First-principles data

HSE06 predicts that Bi2In2Sn in C2/m (remark: doubtful) has a density of states within about 0.4 eV of the Fermi energy of 0.398 states/eV per atom.